DFT results

- m-zirconia, Ir-on-Zr substitution (Ir(Zr)), ground-state structure at each charge state q: DFT-r2SCAN (remark: the spin is unsure; the supercell may bias an open shell's anisotropy; not checked against measurements) linear strain dependence of the formation energy under in-plane biaxial tension on (001), defect charge +1, Fermi level pinned at the valence band edge 143 meV/%, first derivative of the defect formation energy with respect to tensile strain, [100] uniaxial stress, q = +1, Fermi level pinned at the top of the valence band 38 meV/%
- hafnium silicate [I41/amd, No. 141], B–vacancy defect pair (B(Si)–v(O)), ground-state structure at each charge state q: DD-r²SCAN (remark: the supercell may bias an open shell's anisotropy; not checked against measurements) linear strain dependence of the formation energy under in-plane biaxial tension on (001), defect charge +2, Fermi level pinned at the valence band edge 10 meV/%, strain sensitivity of the defect formation energy under [100] uniaxial tensile stress, signed minimum over orientations (q = +2, Fermi level at VBM) -70 meV/%, strain coefficient of the formation energy (tension positive) for uniaxial loading along [100] with free lateral relaxation, most positive over orientations, charge +2, Fermi level at EV 79 meV/%
- A-type lanthanum oxide, vacancy–H defect pair (v(O)–H(i)), ground-state structure at each charge state q: DFT-HSE06 (remark: the spin is unsure; the supercell may bias an open shell's anisotropy; not checked against measurements) linear strain dependence of the formation energy under in-plane biaxial tension on (001), defect charge -2, Fermi level pinned at the valence band edge -117 meV/%, first derivative of the defect formation energy with respect to tensile strain, [100] uniaxial stress, q = -2, Fermi level pinned at the top of the valence band -20 meV/%
- alpha-alumina, F–vacancy defect pair (F(O)–v(Al)), ground-state structure at each charge state q: DFT-HSE06 (remark: the supercell may bias an open shell's anisotropy; not checked against measurements) linear strain dependence of the formation energy under in-plane biaxial tension on (001), defect charge -1, Fermi level pinned at the valence band edge -145 meV/%, strain sensitivity of the defect formation energy under [100] uniaxial tensile stress, signed minimum over orientations (q = -1, Fermi level at VBM) -56 meV/%, strain coefficient of the formation energy (tension positive) for uniaxial loading along [100] with free lateral relaxation, most positive over orientations, charge -1, Fermi level at EV -46 meV/%
- β-gallium oxide, Li-on-Ga substitution (Li(Ga)), ground-state structure at each charge state q: HSEsol (remark: the supercell may bias an open shell's anisotropy; not checked against measurements) linear strain dependence of the formation energy under in-plane biaxial tension on (001), defect charge -1, Fermi level pinned at the valence band edge -16 meV/%, first derivative of the defect formation energy with respect to tensile strain, [100] uniaxial stress, q = -1, Fermi level pinned at the top of the valence band -9 meV/%
- m-hafnium oxide, C–vacancy defect pair (C(O)–v(O)), ground-state structure at each charge state q: DD-r²SCAN (remark: the supercell may bias an open shell's anisotropy; not checked against measurements) linear strain dependence of the formation energy under in-plane biaxial tension on (001), defect charge -1, Fermi level pinned at the valence band edge -70 meV/%, first derivative of the defect formation energy with respect to tensile strain, [100] uniaxial stress, q = -1, Fermi level pinned at the top of the valence band -86 meV/%
- alpha-quartz silica [P3221, No. 154], Tc-on-Si substitution (Tc(Si)), ground-state structure at each charge state q: DFT-r2SCAN (remark: the supercell may bias an open shell's anisotropy; not checked against measurements) linear strain dependence of the formation energy under in-plane biaxial tension on (001), defect charge -1, Fermi level pinned at the valence band edge -113 meV/%, strain sensitivity of the defect formation energy under [100] uniaxial tensile stress, signed minimum over orientations (q = -1, Fermi level at VBM) -69 meV/%, strain coefficient of the formation energy (tension positive) for uniaxial loading along [100] with free lateral relaxation, most positive over orientations, charge -1, Fermi level at EV -13 meV/%
- bixbyite indium oxide [Ia-3, No. 206], N–N defect pair (N(O)–N(O)), ground-state structure at each charge state q: DFT-HSE06 (remark: the supercell may bias an open shell's anisotropy; not checked against measurements) (dE_f/dε_∥)_min over orientations, (001) biaxial strain, tension positive, q = +3, EF = E_VBM -191 meV/%, upper bound over defect orientations of the formation energy change per unit tensile biaxial strain in the (001) plane, charge +3, Fermi level at VBM -103 meV/%, strain sensitivity of the defect formation energy under [110] uniaxial tensile stress, signed minimum over orientations (q = +3, Fermi level at VBM) -69 meV/%, strain coefficient of the formation energy (tension positive) for uniaxial loading along [110] with free lateral relaxation, most positive over orientations, charge +3, Fermi level at EV -1 meV/%
- beta-Si3N4 [P63/m], C on N's site next to O on N's site, in its lowest form at each charge: DD-r²SCAN (remark: the pair may not be bound; the supercell may bias an open shell's anisotropy; not checked against measurements) linear strain dependence of the formation energy under in-plane biaxial tension on (001), defect charge +1, Fermi level pinned at the valence band edge -50 meV/%, strain sensitivity of the defect formation energy under [100] uniaxial tensile stress, signed minimum over orientations (q = +1, Fermi level at VBM) -31 meV/%, strain coefficient of the formation energy (tension positive) for uniaxial loading along [100] with free lateral relaxation, most positive over orientations, charge +1, Fermi level at EV 7 meV/%
- InGaZnO4 [P2/m], Sn on Ga's site next to interstitial F, with its cations ordered, in its lowest form at each charge: DFT-r2SCAN (remark: the supercell may bias an open shell's anisotropy; not checked against measurements) linear strain dependence of the formation energy under in-plane biaxial tension on (001), defect charge +1, Fermi level pinned at the valence band edge -157 meV/%, first derivative of the defect formation energy with respect to tensile strain, [100] uniaxial stress, q = +1, Fermi level pinned at the top of the valence band -53 meV/%
- MgO [Fm-3m], Hf on Mg's site, in its lowest form at each charge: DFT-HSE06 (remark: the supercell may bias an open shell's anisotropy; not checked against measurements) minimum dE_f/dε over defect orientations for biaxial tensile strain in the (001) plane, charge state 0 -152 meV/%, maximum dE_f/dε over defect orientations for biaxial tensile strain in the (001) plane, charge state 0 -111 meV/%, strain sensitivity of the defect formation energy under [110] uniaxial tensile stress, signed minimum over orientations (q = 0) -104 meV/%, strain sensitivity of the defect formation energy under [110] uniaxial tensile stress, signed maximum over orientations (q = 0) -41 meV/%
- rutile germanium dioxide, Ga-on-Ge substitution (Ga(Ge)), ground-state structure at each charge state q: HSEsol (remark: the supercell may bias an open shell's anisotropy; not checked against measurements) dE_f/dε for biaxial strain in the (001) plane, tension positive, q = 0 -71 meV/%, strain coefficient of the formation energy for uniaxial stress along [100], tension positive, charge state q = 0 -19 meV/%
- HfZrO4 [Pc], W on Hf's site next to interstitial H, an ordered alloy, in its lowest form at each charge: DFT-r2SCAN (remark: the supercell may bias an open shell's anisotropy; not checked against measurements) dE_f/dε for biaxial strain in the (001) plane, tension positive, q = 0 -3 meV/%, strain coefficient of the formation energy for uniaxial stress along [100], tension positive, charge state q = 0 12 meV/%
- tetragonal rutile tin dioxide, Mg-on-Sn substitution (Mg(Sn)), ground-state structure at each charge state q: DD-r²SCAN (remark: the supercell may bias an open shell's anisotropy; not checked against measurements) linear strain dependence of the formation energy under in-plane biaxial tension on (001), defect charge -1, Fermi level pinned at the valence band edge -62 meV/%, first derivative of the defect formation energy with respect to tensile strain, [100] uniaxial stress, q = -1, Fermi level pinned at the top of the valence band -12 meV/%
- cubic Y2O3 [Ia-3], F on O's site next to N on O's site, in its lowest form at each charge: DFT-HSE06 (remark: the supercell may bias an open shell's anisotropy; not checked against measurements) (dE_f/dε_∥)_min over orientations, (001) biaxial strain, tension positive, q = +1, EF = E_VBM -57 meV/%, upper bound over defect orientations of the formation energy change per unit tensile biaxial strain in the (001) plane, charge +1, Fermi level at VBM -20 meV/%, strain sensitivity of the defect formation energy under [110] uniaxial tensile stress, signed minimum over orientations (q = +1, Fermi level at VBM) -38 meV/%, strain coefficient of the formation energy (tension positive) for uniaxial loading along [110] with free lateral relaxation, most positive over orientations, charge +1, Fermi level at EV -1 meV/%